First-principles data

* pristine molybdenum (110) substrate, surface Mo atom (bonded to 10 Mo, and to Cl of the adsorbate; level with the adsorbate-free surface's top heavy atom; one of 2 alike) beside the adsorbed product of the step HfCl4 → HfCl3* + Cl*, coverage 0.89 per nm²: r2SCAN+rVV10 (remark: the product may have lower forms) shortest bond length Mo-Mo 2.66 Å, longest bond length Mo-Mo 3.14 Å, bond length Mo-Cl (to the adsorbate) 2.56 Å